Calculated properties

1. SrGdTiVO6 (No. 4): HSE06 calculated Eg (direct) 1.51 eV